When HfO$_2$ in the orthorhombic Pbcn structure with 18.8% Sb on the cation sublattice and 4.69% charge-compensating vacancies on the O sublattice (cell and ions relaxed to zero stress, single Hf$_{26}$Sb$_6$O$_{61}$ SQS cell) is calculated with r2SCAN+rVV10, the average Bader charge of Sb is 1.99 e, the average Bader charge of Hf is 2.73 e and the average Bader charge of O is -1.36 e.